Computed values

SevenNet-l3i5 (machine-learned potential) predicts that NiCoRu6W8 [Cmmm] has a K0 of 273 GPa. PBEsol predicts that IrBaGeO6 [P312] (remark: not the ground state; doubtful) has a K0 of 100 GPa. PET-OMAD-S (machine-learned potential) predicts that ZnHg3Ge2Te8 [C2] has a K0 of 32 GPa. SevenNet-0 (machine-learned potential) predicts that Ni6MnFe5 [Cm] has a K0 of 128 GPa. PBEsol gives SnNb4C2S [P-6m2] a K0 of 191 GPa. PET-OMat-S+D3(BJ) (machine-learned potential) gives Ga5AlP5Sb [Pmm2] a K0 of 75 GPa. PBEsol predicts that FePd5Cu6 [Immm] has a K0 of 182 GPa. PBEsol predicts that ZrSe [Cmcm] has a K0 of 131 GPa. MACE-MPA-0 (machine-learned potential) predicts that SnPb2SSe2 [P-3m1] has a K0 of 46 GPa. PET-OMat-S+D3(BJ) (machine-learned potential) predicts that ordered Ga0.8Al0.2As0.2Sb0.8 [Cm] has a K0 of 53 GPa. PET-OMat-S (machine-learned potential) predicts that Ta3In [P4/mmm] has a K0 of 150 GPa. HSE06 gives Ga6P5As [C2] a K0 of 85 GPa. rVV10 gives NbSiSe [P4/nmm] a K0 of 64 GPa. PET-OMat-S (machine-learned potential) gives InPt2Sc2 [P4/mbm] a K0 of 111 GPa. HSE06 predicts that ordered YPt2In0.5Ga0.5 [P-3m1] has a K0 of 134 GPa. PBEsol predicts that PdBa2Se [R-3m] has a K0 of 35 GPa. PBEsol gives IrLaAs2 [R-3m] a K0 of 126 GPa. PET-OMAD-S (machine-learned potential) gives CdBeSSe [P3m1] a K0 of 63 GPa. PET-OMat-S (machine-learned potential) gives CdK2GeSe2S2 [C2] a K0 of 21 GPa. PET-OMat-S (machine-learned potential) predicts that Cr2W3V3 [Immm] has a K0 of 238 GPa. PET-OMAD-S (machine-learned potential) predicts that Bi3TiBa [P63/mmc] has a K0 of 45 GPa. PET-MAD-S 1.6 (machine-learned potential) predicts that Zn3Pd2Sc [P6/mmm] has a K0 of 107 GPa. rigid-ion Morse (force field) gives NiZn2MgO4 [Cmmm] a K0 of 185 GPa. PBEsol gives Pd4Mg3Al [Im-3m] a K0 of 122 GPa.